- rutile GeO2 (P42/mnm), Sc on Ge's site: r2SCAN d$_{NN}$(Sc–O) at q = 0 1.95 Å, off-center displacement of Sc (charge state 0) 0.14 Å, d$_{NN}$(Sc–O) at q = -1 2.02 Å, off-center displacement of Sc (charge state -1) 0.00 Å
- rhombohedral perovskite lanthanum aluminum oxide, Sc$_{\mathrm{Al}}$: DD-RSH-CAM (remark: this charge state isn't settled) d$_{NN}$(Sc–O) at q = +2 1.90 Å, off-center displacement of Sc (charge state +2) 0.20 Å, d$_{NN}$(Sc–O) at q = +1 2.01 Å, off-center displacement of Sc (charge state +1) 0.02 Å, d$_{NN}$(Sc–O) at q = 0 2.02 Å, off-center displacement of Sc (charge state 0) 0.00 Å